O vacancy in the near-interface region of crystalline monoclinic HfO$_2$(001) on amorphous SiO$_2$, distance from interface 1 into m-HfO$_2$: 5.9 Å, site bonded to 3 hafnium atoms | HISS (remark: one site in one model; the same calculation in HSE06 missed its lab check) | E(+2/+1) − E$_v$, m-HfO$_2$: 4.14 eV | E(+1/0) − E$_v$, m-HfO$_2$: 4.69 eV | E(0/-1) − E$_v$, m-HfO$_2$: 6.19 eV | E(-1/-2) − E$_v$, m-HfO$_2$: 6.38 eV